Computed values

formula	symmetry	case	theory	remark	E_surf [J m-2]
Sr2CuO2ClI	I4mm	(100)-oriented surface, 5.9 Å film	DFT-PBEsol	-	0.9
Cs2AgCuBr6	I4/mmm	(100)-oriented surface, 11.1 Å film	DFT-PBEsol	-	0.2
Hf2CN	I41/amd	(001)-oriented surface, 9.1 Å film	DFT-PBEsol	-	1.8
Hf2Rh6C	Fm-3m	(111) surface, 18.3 Å film	HSE12	doubtful: it includes the strain energy of another functional's geometry	2.6
cherepanovite (RhAs)	-	(100)-oriented surface, 8.4 Å film	DFT-r2SCAN	-	1.6
Y2RhSn	P21/m	(010) surface, 3.9 Å film	PET-MAD-S 1.6 (machine-learned potential)	-	1.1
NbMoN2	P63/mmc	(11-20) surface, 7.2 Å film	DFT-PBEsol	-	2.9
MgSn5	P-62m	(10-10)-oriented surface, 14.8 Å film	DFT-HSE06	doubtful: it includes the strain energy of another functional's geometry	0.3
TaNi5	Cmmm	(100)-oriented surface, 5.4 Å film	DFT-r2SCAN	-	2.7
orthorhombic AgInSe2	-	(100)-oriented surface, 3.7 Å film	PET-OMat-S+D3(BJ) (machine-learned potential)	-	0.4
Sc3ZnAl3Ge2	P-62m	(10-10)-oriented surface, 17.6 Å film	HISS	doubtful: it includes the strain energy of another functional's geometry	1.2
Cu2O3	Fdd2	(010)-oriented surface, 11.9 Å film	r2SCAN+D3(BJ)	-	1.6
Au5Ag6Sn	Immm	(001)-oriented surface, 18.4 Å film	DFT-PBEsol	-	1.2
BaMoFeP2	I-4m2	(100) surface, 5.8 Å film	DFT-r2SCAN	doubtful: it includes the strain energy of another functional's geometry	1.4
BaI4	P-1	(100)-oriented surface, 17.2 Å film	DFT-HSE06	-	0.1
NbAu2Zn3	P4/mmm	(101)-oriented surface, 8.3 Å film	DFT-r2SCAN	-	1.3
Pt5Ni	P-62m	(10-10) surface, 4.1 Å film	HISS	doubtful: it includes the strain energy of another functional's geometry	1.8
Zr2Ti3N5	Immm	(010)-oriented surface, 6.6 Å film	SG4	doubtful: it includes the strain energy of another functional's geometry	1.5
Ca2N2I	C2/c	(010) surface, 8.1 Å film	PET-OMat-S (machine-learned potential)	-	0.5
VW2Cr3	P4/mmm	(110)-oriented surface, 8.4 Å film	DFT-PBEsol	-	3.5
AlAsO4	Cmmm	(100)-oriented surface, 15.0 Å film	HSE12	doubtful: it includes the strain energy of another functional's geometry	2.8
Pt2ZnSi2	C2/m	(110)-oriented surface, 16.5 Å film	DFT-PBEsol	-	1.5
In2SbBi	I-42d	(110) surface, 9.4 Å film	DFT-PBEsol	-	0.4
CuGe2As3	Cc	(010) surface, 11.9 Å film	DFT-HSE06	-	0.7